According to DD-PBE0 on HSE06 geometries, the H–N complex (H_i–N_C) in 4H-silicon carbide (4H polytype, charge +1, spin 1/2, on the quasi-cubic site of C, about Cs symmetry, nucleus: C with 4 Si at 1.87 to 1.90 Å, 2.32 Å from the atom with the most spin, mean of 2 alike) (remark: this charge is never the stable one) has a carbon-13 contact hyperfine coupling of 16.2 MHz, an axial component b of the carbon-13 hyperfine tensor (A∥ = a + 2b) of 4.69 MHz and a site spin magnetisation (Voronoi-cell integration) of 0.042 electrons.
At the DD-PBE0 on HSE06 geometries level, interstitial C next to interstitial H in C (space group Fd-3m) (charge 0, spin 1/2, about Cs symmetry, nucleus: C with 4 C at 1.50 to 1.56 Å, 2.21 Å from the atom with the most spin, mean of 2 alike) shows a carbon-13 contact hyperfine coupling of 39.4 MHz, an axial component b of the carbon-13 hyperfine tensor (A∥ = a + 2b) of 3.60 MHz and a site spin magnetisation (Voronoi-cell integration) of 0.031 electrons.